Computed values

At the r2SCAN+rVV10 level, AsCuIn2Te2 in I-4m2, tetragonal shows a root-mean-square displacement of Cu along one axis at 298 K of 0.133 Å, a root-mean-square displacement of In along one axis at 298 K of 0.116 Å, a root-mean-square displacement of As along one axis at 298 K of 0.109 Å and a root-mean-square displacement of Te along one axis at 298 K of 0.107 Å.
At the r2SCAN+rVV10 level, As2Ba2Mg2O in P63/mmc, hexagonal (remark: without LO-TO splitting) shows a highest phonon wavenumber at q = 0 (without LO–TO splitting) of 581 cm^-1.
At the r2SCAN + SOC level, electrons in Ba3SrO4 in Pm-3m shows a thermopower at 600 K for a doping level of 1e+18 cm⁻³ of -608 uV/K, a thermopower at 600 K for a doping level of 1e+19 cm⁻³ of -411 uV/K, a thermopower at 600 K for a doping level of 1e+20 cm⁻³ of -219 uV/K and a thermopower at 600 K for a doping level of 1e+21 cm⁻³ of -70 uV/K.
At the r2SCAN level, X2-erbium oxyorthosilicate in C2/c, monoclinic (300 K) shows a cubic force at classical thermal amplitudes (% of harmonic) of 14, a 4ph percentage of the scattering rate of heat-carrying modes of 8 and a tunnelling contribution as a percentage of thermal conductivity of 10.
According to r2SCAN, hexagonal BaVSe3 in P63/mmc has a percentage lattice strain Δa/a at 1% volume dilatation of 0.37 and a relative change in cell parameter c (%) for a relative volume change of 1% of 0.25.
According to r2SCAN + SOC, hexagonal trisodium antimonide (remark: The undoped crystal's own electrons and holes change the coefficient by 10 μV/K or more up to 10¹⁸ per cm³ at 900 K, and the second set's often at heavier doping and lower temperature too. Those values hang on the gap, and on giving electrons and holes the same relaxation time. r2SCAN usually makes a gap too narrow. HSE06 gives these bands a gap of 0.85 eV) has an electrical conductivity per relaxation time σ/τ of the undoped material at 600 K of 0.0010 ×10¹⁸ per Ω m s and an electrical conductivity per relaxation time σ/τ of the undoped material at 900 K of 0.032 ×10¹⁸ per Ω m s.
At the PBEsol + SOC level, Ta2Te in P4/nmm, tetragonal shows a superconducting Tc for a Coulomb pseudopotential of 0.10 of 3.5 K and a superconducting Tc for a Coulomb pseudopotential of 0.16 of 1.6 K.
According to r2SCAN + SOC, conduction-band electrons in Na4O12Ti5 in C2/m, monoclinic (remark: The electrons are so heavy that they may hop rather than move in bands, which the calculation assumes) has a thermopower at 600 K for a doping level of 1e+18 cm⁻³ of -804 uV/K, a thermopower at 600 K for a doping level of 1e+19 cm⁻³ of -605 uV/K, a thermopower at 600 K for a doping level of 1e+20 cm⁻³ of -407 uV/K and a thermopower at 600 K for a doping level of 1e+21 cm⁻³ of -211 uV/K.
At the r2SCAN level, BCNiZr in P4/nmm, tetragonal shows a highest phonon energy ħω_max of 130 meV.
At the r2SCAN+U+rVV10 level, Mn2O6Pd in C2/m, monoclinic (300 K) shows an intragranular κ_lat along the a axis (grain size 100 nm) of 26 W/(m K), a lattice thermal conductivity along the b axis within a single 100 nm grain of 80 W/(m K) and a single-grain lattice thermal conductivity κl (c axis, 100 nm grain) of 21 W/(m K).
According to HSE06 + SOC, Li7Sn2 in Cmmm, orthorhombic has a ni at 300 K of 1.3e+21 per cm³, a ni at 600 K of 1.3e+21 per cm³ and a ni at 900 K of 1.4e+21 per cm³.
According to r2SCAN, N2ScTi in R-3m, rhombohedral has a pressure shift rate of the highest-frequency vibrational mode of 3.2 cm-1/GPa, a mode Grüneisen parameter γ of the highest optical phonon of 1.28, a lowest mode Grüneisen constant from 50 cm-1 upwards of 1.28 and a volumetric elastic modulus of 253 GPa.
According to r2SCAN + SOC, valence-band holes in Ba4O8RhSb in Cmmm, orthorhombic (remark: The undoped crystal's own electrons and holes change the coefficient by 10 μV/K or more up to 10¹⁹ per cm³ at 600 K and up to 10²⁰ at 900 K, and the second set's often at heavier doping and lower temperature too. Those values, of which some even have their sign reversed, hang on the gap, and on giving electrons and holes the same relaxation time. r2SCAN usually makes a gap too narrow. HSE06 gives these bands a gap of 1.84 eV) has a thermopower at 300 K for a doping level of 1e+18 cm⁻³ of 638 uV/K, a thermopower at 300 K for a doping level of 1e+19 cm⁻³ of 442 uV/K, a thermopower at 300 K for a doping level of 1e+20 cm⁻³ of 252 uV/K and a thermopower at 300 K for a doping level of 1e+21 cm⁻³ of 107 uV/K.
According to r2SCAN+U and PBEsol+U, Ti2VO5 in C2/c has a highest LO frequency of the IR-active modes of 773 cm^-1.
At the r2SCAN level, AsP4Y in P21/m, monoclinic (600 K) shows a median free path of the heat carriers of 34 nm, a median group velocity vg of the heat carriers of 3.0 km s⁻¹ and a thermal-conductivity-weighted median phonon lifetime of 9.8 ps.
According to r2SCAN+U, Li2MnBr4 in Cmmm has a specific heat cv at 298 K of 0.432 J/(g K).